Computed values

Q: What does rev-vdW-DF2 give for the MoO2Cl adsorbate on Mo(110) (remark: some starts fell apart, so it may be short-lived)?
A: The shortest bond from adsorbate Mo to surface Mo is 2.47 Å, the shortest bond from adsorbate Cl to surface Mo is 2.59 Å, the shortest bond from adsorbate O to surface Mo is 2.12 Å, the Mo-Cl bond length within the adsorbate is 2.35 Å and the Mo-O bond length within the adsorbate is 2.16 Å.

Task: estimate the rev-vdW-DF2 result for MoO2(NH2) adsorbed on Mo/N-terminated β-Mo2N(001).
Answer: shortest bond from adsorbate Mo to surface Mo 2.71 Å, shortest bond from adsorbate N to surface Mo 2.19 Å, shortest bond from adsorbate O to surface Mo 2.01 Å, Mo-N bond length within the adsorbate 2.13 Å, longest N-H bond length within the adsorbate 1.03 Å and longest Mo-O bond length within the adsorbate 1.84 Å